DFT results

Sr5Si2Sb (I4/mcm, tetragonal) was studied in r²SCAN, where its Si 3p orbital occupancy per atom equals 4.0, its mean energy of the filled silicon 3p states measured from the valence band edge equals -1.58 eV, its Sb 5s orbital occupancy per atom equals 1.8, its mean energy of the filled antimony 5s states measured from the valence band edge equals -9.14 eV, its Sb 5p orbital occupancy per atom equals 4.9 and its mean energy of the filled antimony 5p states measured from the valence band edge equals -2.32 eV.
Within r²SCAN+U, AgMoS2O8 (C2/m, monoclinic) is found to have an Ag 4d orbital occupancy per atom of 10, a mean energy of the filled silver 4d states measured from the valence band edge of -0.93 eV, a Mo 4d orbital occupancy per atom of 4.0, a mean energy of the filled molybdenum 4d states measured from the valence band edge of -2.85 eV, a S 3p orbital occupancy per atom of 1.2 and a mean energy of the filled sulfur 3p states measured from the valence band edge of -7.48 eV.
Within r²SCAN, NbCa5N4F2 (Amm2, orthorhombic) is found to have a Nb 4d orbital occupancy per atom of 3.1, a mean energy of the filled niobium 4d states measured from the valence band edge of -4.35 eV, a N 2p orbital occupancy per atom of 4.5, a mean energy of the filled nitrogen 2p states measured from the valence band edge of -3.31 eV, a F 2p orbital occupancy per atom of 5.8 and a mean energy of the filled fluorine 2p states measured from the valence band edge of -7.95 eV.
Within r²SCAN+rVV10, Rb2NpS2Cl2 (I4/mmm) is found to have a Rb 4p orbital occupancy per atom of 6.0, a mean energy of the filled rubidium 4p states measured from the valence band edge of -10.47 eV, a Np 6d orbital occupancy per atom of 2.4, a Np 5f orbital occupancy per atom of 3.9, a mean energy of the filled neptunium 5f states measured from the valence band edge of -0.87 eV and a S 3p orbital occupancy per atom of 4.6.
Within r²SCAN+rVV10, RuLa2C (Immm, orthorhombic) is found to have a La 5d orbital occupancy per atom of 2.0, a mean energy of the filled lanthanum 5d states measured from the Fermi level of -1.83 eV, a La 4f orbital occupancy per atom of 0.2, a mean energy of the filled lanthanum 4f states measured from the Fermi level of -1.78 eV, a Ru 4d orbital occupancy per atom of 7.1 and a mean energy of the filled ruthenium 4d states measured from the Fermi level of -2.30 eV.
Within r²SCAN, BiSrTeO6 (P-31c, trigonal) is found to have a Bi 6s orbital occupancy per atom of 1.5, a mean energy of the filled bismuth 6s states measured from the valence band edge of -8.98 eV, a Bi 6p orbital occupancy per atom of 1.2, a mean energy of the filled bismuth 6p states measured from the valence band edge of -4.80 eV, a Te 5s orbital occupancy per atom of 0.7 and a mean energy of the filled tellurium 5s states measured from the valence band edge of -10.27 eV.
Cu2CeLaO2S2 (P4mm, tetragonal) was studied in r²SCAN, where its S 3p orbital occupancy per atom equals 4.9 and its mean energy of the filled sulfur 3p states measured from the valence band edge equals -5.09 eV.
Within r²SCAN, CsTeF6 (R-3m) is found to have a Cs 5p orbital occupancy per atom of 6.0, a mean energy of the filled cesium 5p states measured from the valence band edge of -6.82 eV, a Te 5s orbital occupancy per atom of 1.3, a mean energy of the filled tellurium 5s states measured from the valence band edge of -9.28 eV, a Te 5p orbital occupancy per atom of 1.2 and a mean energy of the filled tellurium 5p states measured from the valence band edge of -7.45 eV.
Within r²SCAN, AlFr2F6 (Fm-3m, cubic) is found to have an Al 3p orbital occupancy per atom of 0.5, a mean energy of the filled aluminum 3p states measured from the valence band edge of -2.87 eV, a F 2p orbital occupancy per atom of 5.6 and a mean energy of the filled fluorine 2p states measured from the valence band edge of -1.36 eV.
CuAg4F7 (P-1, triclinic) was studied in r²SCAN+U, where its Ag 4d orbital occupancy per atom equals 9.8, its mean energy of the filled silver 4d states measured from the valence band edge equals -1.49 eV, its Cu 3d orbital occupancy per atom equals 9.1, its mean energy of the filled copper 3d states measured from the valence band edge equals -3.54 eV, its F 2p orbital occupancy per atom equals 5.7 and its mean energy of the filled fluorine 2p states measured from the valence band edge equals -3.82 eV.
PtLa2Ba (R3m, rhombohedral) was studied in r²SCAN, where its Ba 5p orbital occupancy per atom equals 6.0, its mean energy of the filled barium 5p states measured from the Fermi level equals -14.53 eV, its La 5d orbital occupancy per atom equals 2.1, its mean energy of the filled lanthanum 5d states measured from the Fermi level equals -1.96 eV, its La 4f orbital occupancy per atom equals 0.1 and its mean energy of the filled lanthanum 4f states measured from the Fermi level equals -2.52 eV.
VAmO4 (Fddd, orthorhombic) was studied in r²SCAN, where its O 2p orbital occupancy per atom equals 4.7 and its mean energy of the filled oxygen 2p states measured from the valence band edge equals -4.00 eV.